We ran r2SCAN with HSE06 band edges on a Ti_{i} center in diamond-cubic germanium (atoms exchanged with reservoirs of the pure elements) (remark: an unsure finite-size correction; a lower state may be missing; not checked against measurements) and found that its defect formation enthalpy with the Fermi energy at midgap is 1.77 eV and its most stable charge state with the Fermi level at midgap is 1 e.
When neutral Si–O bond hydrolysis in Si(OH)3–OSi(OH)3 (SiO2 cluster model) in water (pure water, 2 explicit water molecules added, via the associative pathway) is calculated with ωB97M-V/C-PCM//B3LYP-D4 (remark: this method missed its lab check), the Gibbs energy change ΔG for forming the prereaction complex from the separated reactants at 25 °C is -0.6 kJ/mol, the ΔG for forming the first intermediate, an adduct, from the separate reactants at 25 °C is 55.4 kJ/mol, the Gibbs free energy change from the separated reactants to the second intermediate, an adduct, at 25 °C is 93.6 kJ/mol, the TS3 free energy vs. free reactants (H transfer with Si-O bond rupture, 25 °C) is 92.9 kJ/mol and the ΔGPC relative to isolated reactants (T = 25 °C) is 19.6 kJ/mol.